Calculated properties

* MnSiN2 in I-42d, temperature: 300: hybrid DFT (HSE06) proportion of heat-carrying phonon scattering due to 4-phonon interactions at room temperature (Peierls-Boltzmann equation, HSE06 hybrid functional) 3.7 %, mean free path above which phonons carry half of the heat at room temperature (Boltzmann transport, HSE06) 422.4 nm
* takedaite (tricalcium diborate): hybrid DFT (HSE06) calculated energy gap 6.75 eV
* lithium lanthanum selenide (LiLa3Se4) in No. 139: LAK calculated energy gap 0.00 eV
* lead bismuth manganese oxide (PbBiMnO4) in No. 14: Slack's formula on r2SCAN+U's elastic constants κ_lat at room temperature from Slack's equation 0.6 W/m-K
* copper zinc titanium telluride (Cu2ZnTiTe4) in No. 111: DFT (r2SCAN) bulk elastic modulus 30 GPa
* anatase titania in No. 141: r2SCANh, of the electrons alone, at long wavelengths n_max − n_min 0.072, optical refractive index 2.356 [expt.: size of the birefringence 0.073 (anatase, at 589 nm), refractive index 2.55 (anatase, powder)]
* (331)-oriented intermetallic ScRh2In surface in No. 225: DFT (r2SCAN) E_vac − EF 3.89 eV
* NiLi2GeO4 in No. 13: DFT (r2SCAN) maximum local moment m_max 1.62 Bohr magnetons, Js 0.00 T, energy gain of the FM state over the most stable alternative spin configuration -4 meV per magnetic atom